First-principles data

## Nb₃Co₈Pt (P3m1, #156)
r2SCAN results
density of states N(E) averaged over approximately EF ± 0.4 eV: 1.099 states/eV per atom
degree of spin polarisation around EF: -30.29 %
maximum spin magnetic moment on a single atom: 1.758 μ_B

## Ta2Pt2AlIn (P-4m2)
PBEsol results
compression modulus: 184 GPa

## WZnAl2 (Pmm2)
HSE06 results
remark: doubtful: it includes the strain energy of another functional's geometry
energy per atom referenced to the I4/mmm structure: 136.2 meV/atom

## Cs₂AlGaC₄O₁₂ (P1̄, #2), uniaxially strained by +1% along [100]
mBJ results
optical absorption threshold at 10 per micron: 7.331 eV
optical reflectance for 589 nm light: 4.697 %
n at 589 nm: 1.553
optical extinction coefficient at a wavelength of 589 nm: 0.000
n at 193 nm: 1.746
optical extinction coefficient at a wavelength of 193 nm: 0.002